Calculated properties

[r2SCAN] Ir2Ag3Cu2 (C2/m): density of states within about 0.2 eV of the Fermi level = 0.879 states/eV per atom
[r2SCAN] hcp Al, uniaxial strain ε = +0.8% along [0001]: density of states within about 0.2 eV of the Fermi level = 0.390 states/eV per atom, mean Fermi velocity = 15.10 10⁵ m/s
[BEEF-vdW] ZnBi2O6 (#5) (remark: doubtful: the average over energy may be far from the value at the Fermi level itself, and can even change the other way): density of states within about 0.2 eV of the Fermi level = 0.177 states/eV per atom
[BEEF-vdW] TaZr3Co4 (#47): density of states within about 0.2 eV of the Fermi level = 1.033 states/eV per atom, spin polarisation near the Fermi level = 9.84 %, largest spin moment on one atom = 1.042 μB
[r2SCAN] V2NiRh (#63): density of states within about 0.2 eV of the Fermi level = 0.977 states/eV per atom
[r2SCAN] Ti2MoN3 (#71): density of states within about 0.2 eV of the Fermi level = 0.416 states/eV per atom
[LDA] InSb (#194): density of states within about 0.2 eV of the Fermi level = 0.524 states/eV per atom, mean Fermi velocity = 8.220 10⁵ m/s
[HSE06] Hf4TiV (Amm2): density of states within about 0.2 eV of the Fermi level = 0.714 states/eV per atom, spin polarisation near the Fermi level = 1.63 %, largest spin moment on one atom = 2.462 μB
[r2SCAN] Y3Sb2Te (#164): density of states within about 0.2 eV of the Fermi level = 0.294 states/eV per atom, shear modulus (Hill average) = 39.03 GPa, Young's modulus (Hill average) = 97.04 GPa, elastic constant C11 = 112.9 GPa, elastic constant C12 = 32.57 GPa, elastic constant C13 = 44.70 GPa
[r2SCAN] Ni2AuIn2 (#156): density of states within about 0.2 eV of the Fermi level = 0.490 states/eV per atom
[HISS] CrB-type ZrSi, uniaxial strain ε = -1% along [001]: density of states within about 0.2 eV of the Fermi level = 0.214 states/eV per atom, mean Fermi velocity = 5.838 10⁵ m/s, energy relative to the unstrained cell = 1.093 meV/atom, uniaxial stress, positive in tension = -2.076 GPa
[LDA] Ta5Al (#12), P = 3 GPa: density of states within about 0.2 eV of the Fermi level = 0.829 states/eV per atom
[TM] Cu5WSi4 (#123) (remark: doubtful): density of states within about 0.2 eV of the Fermi level = 0.466 states/eV per atom
[vdW-DF] TaCoNi (Cmcm): density of states within about 0.2 eV of the Fermi level = 0.741 states/eV per atom
[vdW-DF-C09] LaCdAg3Si2 (Amm2) (remark: doubtful: the k-mesh, or the interpolation on it, may be too coarse): density of states within about 0.2 eV of the Fermi level = 0.329 states/eV per atom
[LDA (VWN)] Zr4P (#221): density of states within about 0.2 eV of the Fermi level = 1.149 states/eV per atom